Q: What does DFT (r2SCAN) give for Mg3PtSe2Te2 [Pmmm]?
A: The density of states within about 0.2 eV of the Fermi level is 0.320 states/eV per atom.

Task: estimate the PBE+D3(BJ) result for rhombohedral ReNbS2Se2 [R3m, rhombohedral] (remark: doubtful: the average over energy may be far from the value at the Fermi level itself, and can even change the other way).
Answer: density of states within about 0.2 eV of the Fermi level 0.665 states/eV per atom

Q: What does DFT (PBEsol) give for rhombohedral Hg2AsCl [R3m, rhombohedral]?
A: The density of states within about 0.2 eV of the Fermi level is 0.166 states/eV per atom.

Q: What does DFT (PBE) give for L12 ScAl3 [Pm-3m]?
A: The density of states within about 0.2 eV of the Fermi level is 0.327 states/eV per atom, the mean Fermi velocity is 7.185 10⁵ m/s, the Drude plasma energy (mean over directions) is 5.695 eV and the resistivity times mean free path, ρλ (mean over directions) is 13.32 10⁻¹⁶ Ω m².

Task: estimate the DFT (r2SCAN) result for cubic HgRu3C [Pm-3m, cubic].
Answer: density of states within about 0.2 eV of the Fermi level 0.608 states/eV per atom

Task: estimate the AM05 result for TiNb2MoN4 [P-3m1] (-1% biaxial strain in the (0001) plane).
Answer: density of states within about 0.2 eV of the Fermi level 0.381 states/eV per atom

Q: What does DFT (PBEsol) give for orthorhombic Nb3Ti2CN4 [Immm, orthorhombic] (biaxial ε_∥ = +1.2%, (010) plane)?
A: The density of states within about 0.2 eV of the Fermi level is 0.423 states/eV per atom and the mean in-plane stress, positive in tension is 7.996 GPa.

Task: estimate the rev-vdW-DF2 result for Ta2CN [P3m1] (-2% biaxial strain in the (0001) plane).
Answer: density of states within about 0.2 eV of the Fermi level 0.552 states/eV per atom and mean Fermi velocity 3.706 10⁵ m/s